DFT results

Compound  Case  Method  Remark  log10 of the net turnover frequency in s⁻¹ at 150 °C, neglecting competing reactions  log10 of the net turnover frequency in s⁻¹ at 250 °C, neglecting competing reactions  log10 of the net turnover frequency in s⁻¹ at 350 °C, neglecting competing reactions
clean Ru(0001) surface  reaction Ru(tmm)(CO)3 → C7H5O3Ru* + H* (by C-H scission; Ru(tmm)(CO)3 = tricarbonyl(trimethylenemethane)ruthenium) at a full inhibitor layer of ethanethiol (bound by EtSH → C2H5S* + ½ H2; 6.3 per nm²), 1.57 nm² cell, gas at 10 Pa  transition-state theory on rev-vdW-DF2//r2SCAN+rVV10  not checked against measurements; a higher saddle may lie on the way; assumes that the H is carried off; the inhibitors move aside, over an unknown barrier; with estimated vibrations  -34.1  -27.9  -23.6